First-principles data

Formula	Space group	Method	Np spin moment magnitude (with SOC, without 4f moments) [μB]
Rb2Pm2NpS6	C2/m	r2SCAN+rVV10	2.77